Simulation summary

compound & system & method & remark & ⟨M–O⟩ bond length of 3-coordinated surface O atoms [angstrom] & average Bader charge on surface O atoms bonded to 3 cations [e] & ⟨M–O⟩ bond length of 4-coordinated surface O atoms [angstrom] & average Bader charge on surface O atoms bonded to 4 cations [e] \\
\hline
freestanding (-111)-oriented monoclinic Hf0.5Zr0.5O2 (P21/c) thin film with a thickness of 8 cation layers & Hf and Zr in alternate planes, with 4 × (O replaced by 2 F) on each face per 44 Å² cell & r²SCAN+rVV10 & not checked against measurements & 2.06 & -1.25 & 2.20 & -1.33 \\